r2SCAN run on Cr₂N₄TiV in #47 finished: density of states within about 0.4 eV of the Fermi level = 0.492 states/eV per atom, spin polarisation near the Fermi level = 46.19 %, largest spin moment on one atom = 2.792 μB
PBEsol run on BaGe₃Te₄ in #6 finished: formation energy = -0.45 eV/atom
MACE-MPA-0+D3(BJ) (machine-learned potential) run on LiH2OCl in Pmma finished: formation energy = -1.56 eV/atom [measured: LiH2OCl (phase not stated): formation enthalpy = -170.31 kcal/mol (298 K)]
MACE-MPA-0 (machine-learned potential) run on BaAuZn2Ge in I4mm finished: formation energy = -0.46 eV/atom